DFT results

HgSb4Se7 in C2/m by r²SCAN+rVV10 → crystal density 6.26 g cm⁻³, decomposition energy (negative if stable) 22 meV/atom, E<sub>coh</sub> 2.83 eV/atom
As4 O1 S4 in C2/c by r²SCAN+rVV10 → crystal density 3.34 g cm⁻³, decomposition energy (negative if stable) 124 meV/atom, E<sub>coh</sub> 3.30 eV/atom
K1 Nb3 S6 in P2<sub>1</sub>/m by r2SCAN → crystal density 3.51 g cm⁻³, E<sub>coh</sub> 5.16 eV/atom, N(E<sub>F</sub>) 0.218 per eV per atom
MgCd(CO3)2 in P-1 by r2SCAN → crystal density 4.11 g cm⁻³, decomposition energy (negative if stable) 20 meV/atom, E<sub>coh</sub> 5.35 eV/atom
Er1 Ga3 in Pm-3m by PBE → crystal density 8.14 g cm⁻³, decomposition energy (negative if stable) -38 meV/atom, N(E<sub>F</sub>) 0.44 per eV per atom
calcium metaniobate (CaNb<sub>2</sub>O<sub>6</sub>) in Aea2 by r²SCAN+rVV10 → crystal density 4.82 g cm⁻³, E<sub>coh</sub> 6.82 eV/atom [measured: CaNb2O6 (Pbcn): density 4.72 g/cm³]
TcSiP in Cm by r2SCAN → crystal density 6.18 g cm⁻³, decomposition energy (negative if stable) 46 meV/atom, E<sub>coh</sub> 5.29 eV/atom, N(E<sub>F</sub>) 0.13 per eV per atom
Li1 Pd2 Ti1 in Fm-3m by r2SCAN → crystal density 7.73 g cm⁻³, decomposition energy (negative if stable) 25 meV/atom, E<sub>coh</sub> 4.13 eV/atom, N(E<sub>F</sub>) 0.77 per eV per atom
calcium fluorotitanate (CaTiF<sub>6</sub>) in R-3 by r2SCAN → crystal density 2.51 g cm⁻³, E<sub>coh</sub> 5.42 eV/atom
orthorhombic platinum monogermanide by r2SCAN → crystal density 13.54 g cm⁻³, decomposition energy (negative if stable) -32 meV/atom, E<sub>coh</sub> 5.25 eV/atom, N(E<sub>F</sub>) 0.24 per eV per atom
La1 Ni1 O3 in R-3c by r2SCAN → crystal density 7.24 g cm⁻³, decomposition energy (negative if stable) -74 meV/atom, E<sub>coh</sub> 5.91 eV/atom, N(E<sub>F</sub>) 0.12 per eV per atom [measured: density 7.219 g/cm³ (rhombohedral)]
B2 Dy1 O6 Sc1 in C2 by r2SCAN → crystal density 4.81 g cm⁻³, decomposition energy (negative if stable) 49 meV/atom
ScTiB2C in R3m by r2SCAN → crystal density 4.14 g cm⁻³, decomposition energy (negative if stable) 50 meV/atom, E<sub>coh</sub> 6.63 eV/atom, N(E<sub>F</sub>) 0.26 per eV per atom
Cu1 F1 Se1 Sr1 in P4/nmm by r2SCAN → crystal density 5.70 g cm⁻³, decomposition energy (negative if stable) -14 meV/atom, E<sub>coh</sub> 4.53 eV/atom
Cu2 La1 Mg1 in P6<sub>3</sub>/mmc by r2SCAN → crystal density 5.78 g cm⁻³, decomposition energy (negative if stable) 29 meV/atom, E<sub>coh</sub> 3.51 eV/atom, N(E<sub>F</sub>) 0.74 per eV per atom
Sb1 Te2 in P-3m1 by r²SCAN+rVV10 → crystal density 6.57 g cm⁻³, decomposition energy (negative if stable) 64 meV/atom, E<sub>coh</sub> 2.64 eV/atom, N(E<sub>F</sub>) 0.68 per eV per atom
C5 Ca3 K4 O15 in P-62m by r2SCAN → crystal density 2.34 g cm⁻³, E<sub>coh</sub> 5.54 eV/atom
Ba1 Bi3 Pd1 in I4mm by r2SCAN → crystal density 9.09 g cm⁻³, decomposition energy (negative if stable) 86 meV/atom, E<sub>coh</sub> 3.11 eV/atom, N(E<sub>F</sub>) 0.61 per eV per atom
B2 Li3 O6 Sc1 in P-3 by r2SCAN → crystal density 2.68 g cm⁻³, decomposition energy (negative if stable) 23 meV/atom, E<sub>coh</sub> 5.95 eV/atom
Hg3 K1 Li2 in P6/mmm by r2SCAN → crystal density 7.28 g cm⁻³, E<sub>coh</sub> 1.16 eV/atom, N(E<sub>F</sub>) 0.444 per eV per atom
Cs2 Ni1 Sb2 in Cmmm by r²SCAN+rVV10 → crystal density 5.23 g cm⁻³, decomposition energy (negative if stable) 61 meV/atom, E<sub>coh</sub> 2.85 eV/atom, N(E<sub>F</sub>) 0.32 per eV per atom
potassium hexachlorotitanate(IV) (K<sub>2</sub>TiCl<sub>6</sub>) in I4/m by r²SCAN+rVV10 → crystal density 2.47 g cm⁻³, decomposition energy (negative if stable) -81 meV/atom, E<sub>coh</sub> 3.78 eV/atom [measured: K2TiCl6 (Fm-3m): density 2.4 g/cm³ (298 K)]
B1 Be1 Cu3 F12 Li1 in P1 by r²SCAN+rVV10 → crystal density 3.80 g cm⁻³, E<sub>coh</sub> 4.46 eV/atom
cesium hexafluorostannate(IV) (Cs<sub>2</sub>SnF<sub>6</sub>) in P-3m1 by r2SCAN → crystal density 4.78 g cm⁻³, decomposition energy (negative if stable) -66 meV/atom, E<sub>coh</sub> 4.12 eV/atom
Cl6 I2 Sn1 in Cm by rev-vdW-DF2 → crystal density 2.97 g cm⁻³, decomposition energy (negative if stable) 44 meV/atom
Ca1 Cu2 Li3 in Cmmm by r2SCAN → crystal density 2.92 g cm⁻³, E<sub>coh</sub> 2.39 eV/atom, N(E<sub>F</sub>) 0.45 per eV per atom
TiGa2 in Cmcm by r2SCAN → crystal density 6.56 g cm⁻³, decomposition energy (negative if stable) 88 meV/atom, E<sub>coh</sub> 3.85 eV/atom, N(E<sub>F</sub>) 0.61 per eV per atom
Hg3 Li1 in P6<sub>3</sub>/mmc by r²SCAN+rVV10 → crystal density 12.30 g cm⁻³, decomposition energy (negative if stable) 1 meV/atom, E<sub>coh</sub> 1.18 eV/atom, N(E<sub>F</sub>) 0.27 per eV per atom
Na2Al2Sb2O7 in P-3m1 by r²SCAN+rVV10 → crystal density 3.76 g cm⁻³, decomposition energy (negative if stable) 46 meV/atom, E<sub>coh</sub> 4.99 eV/atom
3R-zirconium(II) chloride in R3m by vdW-DF3-opt2 → crystal density 4.25 g cm⁻³, decomposition energy (negative if stable) -120 meV/atom
K2 La1 O4 Y1 in C2/m by r2SCAN → crystal density 4.44 g cm⁻³, decomposition energy (negative if stable) 16 meV/atom, E<sub>coh</sub> 5.56 eV/atom
Fe1 Ru3 in P6<sub>3</sub>/mmc by r2SCAN → crystal density 11.38 g cm⁻³, decomposition energy (negative if stable) 102 meV/atom, E<sub>coh</sub> 5.79 eV/atom, N(E<sub>F</sub>) 0.71 per eV per atom